Computed values

Compound, Space group, Method, Remark, C11 [GPa], C12 [GPa], C44 [GPa]
cubic ScNaSn, "F-43m, cubic", DFT-PBEsol, doubtful: the cell is unstable against strain in DFT, 30.17, 46.09, 11.22